DFT results

WHfTe$_{2}$S$_{2}$ [Cm]
functional: rVV10
remark: doubtful: the cell and its end members may not have kept one structure
energy of mixing from WHfTe4 and WHfS4 in the Cm structure: -10.65 meV/atom

WHfTe$_{3}$S [Cm]
functional: HSE06
remark: doubtful: it includes the strain energy of another functional's geometry
energy of mixing from WHfTe4 and WHfS4 in the Cm structure: 21.25 meV/atom